| crystal | symmetry | case | method | average lateral strain [%] |
|---|---|---|---|---|
| 8H-carborundum | P6₃mc | -3% [0001] uniaxial strain | r²SCAN | 0.287 |